Calculated properties

At the MS-B86bl level, Cu1 F6 Ga1 Rb1 in No. 149 shows a spin polarisation near the Fermi level of -100 % and a highest spin moment of any atom of 0.776 Bohr magnetons.
At the r²SCAN level, Ge1 Ti1 Zr1 in No. 189 (at 15 GPa) shows a ΔV/V0 of -9.360 %.
According to DFT-LDA, Ca1 S3 Sn2 in No. 164 has a threshold energy for strong absorption (10 per micrometer) of 1.828 eV, a reflectance R at λ = 589 nm of 41.86 %, an index of refraction n for 589 nm light of 4.518, an imaginary part of the refractive index at 589 nm of 0.799, an index of refraction n for 193 nm light of 1.047 and an imaginary part of the refractive index at 193 nm of 1.858.
According to DFT-LDA, Ag1 F4 Sb1 in No. 123 (remark: doubtful) has a hole eff. mass (directional harmonic avg.) of 7.961 m_e.
According to HSE, As1 Se1 Ta1 in No. 129 (remark: doubtful: it includes the strain energy of another functional's geometry) has an E_f of -0.3 eV/atom.
According to r²SCAN, Ca1 Co4 O4 Sr1 in No. 97 has an E_f of -0.9 eV/atom.
According to SevenNet-l3i5 (machine-learned potential), BaAl2Hf2O8 in P-3 (on the lattice of BaAl2Ti2O8) has an incompressibility of 93 GPa.
According to GGA-PBEsol, γ-ZrH (+1.6% biaxial strain in the (001) plane) has a softest optical mode frequency at q = 0 (negative if unstable) of 145.0 cm^-1.
According to PBEsol+DMFT, Co1 Mo1 Ti1 W1 in No. 44 (on the lattice of TiNbMoCo) has a theoretical E_gap of 0.0 eV.
At the TM level, Cu1 V7 in No. 139 shows an average DOS within approximately ±0.2 eV of the Fermi level of 1.204 states/eV per atom.
At the HSE level, Mg4HgPbSe4Te2 in Cm (-1.5% biaxial strain in the (010) plane) shows a longest Te bond length in the first coordination shell of 3.131 Å and a relative change in the (010) interplanar spacing of 1.808 %.
According to GGA-PBEsol, Mn3Pt in P63/mmc has an average DOS within approximately ±0.2 eV of the Fermi level of 0.563 states/eV per atom.
At the MACE-MPA-0 (machine-learned potential) level, In2 Lu1 Mg1 Pd4 in No. 166 shows an incompressibility of 100 GPa.
According to TASK, a 2D form of Bi2 Ge2 S5 (on the lattice of Ge2Bi2Se5) has a conduction-band effective mass of 0.18 m_e.
At the HSE level, Au1 Ba1 Ga1 Zn2 in No. 107 (remark: without LO-TO splitting) shows a highest optical phonon frequency at Γ of 176 cm^-1.
At the HSE level, Bi2 O6 U1 in No. 164 shows a conduction-band effective mass of 3.32 m_e.